Calculations on an O atom (bonded to 4 Zn; 2.78 Å from the defect) at an O vacancy holding one H (charge -1; as H on metal; the missing O was bonded to 1 In, 1 Ga and 1 Zn; nearest metals Ga at 1.4 Å, In at 1.7 Å, Zn at 2.2 Å, Zn at 3.3 Å and In at 3.5 Å) in amorphous InGaZnO4 (a-InGaZnO4) with DFT-r2SCAN (remark: such values missed their lab check; a learned potential made the glass; metals trap two of the electrons, and in HSE06 such forms are almost never as stable as charge +1) yield a quadrupole coupling C_Q of ¹⁷O of 2.62 MHz and a field-gradient asymmetry η of 0.63.